When MoFeGa [#44] (parallel spin alignment) is calculated with HSE06 (remark: doubtful: it relaxed to a cell whose proportions differ from the given one's by over 8%), the cell volume per atom is 14 Å³/atom. We ran r²SCAN on Sc2HfNiCu2Al3 [#38] ((001)-plane biaxial strain: +2.4%) and found that its N(E) within ~0.2 eV of EF is 0.598 states/eV per atom, its ΔE vs. the undeformed cell is 10.93 meV per atom and its ⟨σ∥⟩ (tension positive) is 4.343 GPa.